rhombohedral ordered Cd0.5Zn0.5S0.5Se0.5 (R3m), +2.25% shear strain between [1-100] and [0001]
functional: DFT-PBEsol
hole mass (harmonic mean over directions): 0.276 m_e
energy relative to the unstrained cell: 0.639 meV/atom
shear stress: 0.392 GPa

orthorhombic ordered Mg0.2Zn0.8O (Immm), +1% biaxial strain in the (001) plane
functional: DFT-r2SCAN
remark: doubtful
hole mass (harmonic mean over directions): 0.902 m_e

HgSnSe (R3m)
functional: DFT-PBEsol
hole mass (harmonic mean over directions): 0.435 m_e

C7H3ClN2O2 (P-1), at 1.5 GPa
functional: HSE06+D3(BJ)
remark: doubtful
hole mass (harmonic mean over directions): 3.173 m_e

orthorhombic La2WO6 (Pmn21), -0.75% biaxial strain in the (001) plane
functional: r2SCAN+rVV10
hole mass (harmonic mean over directions): 2.604 m_e

monoclinic Pb6STe5 (C2/m), +1% biaxial strain in the (010) plane
functional: DFT-r2SCAN
remark: doubtful
hole mass (harmonic mean over directions): 0.166 m_e

hexagonal antimony trifluoride (P63/mmc)
functional: HSE03
remark: doubtful
hole mass (harmonic mean over directions): 1.699 m_e

rhombohedral Ag2SnCl6 (R-3), -1% biaxial strain in the (0001) plane
functional: rev-vdW-DF2
remark: doubtful
hole mass (harmonic mean over directions): 1.928 m_e

triclinic C12H4F4Cl2O2 (P-1)
functional: rVV10
hole mass (harmonic mean over directions): 2.248 m_e

Cu2AlGaSSe3 (P1)
functional: DFT-PBEsol
hole mass (harmonic mean over directions): 0.282 m_e

Ga5Al3Se7S (P3m1), at 0.5 GPa
functional: DFT (LDA)
hole mass (harmonic mean over directions): 0.395 m_e

triclinic silver dimolybdate (P-1), +2% biaxial strain in the (100) plane, other dimensions held
functional: DFT-PBEsol
remark: doubtful
hole mass (harmonic mean over directions): 2.045 m_e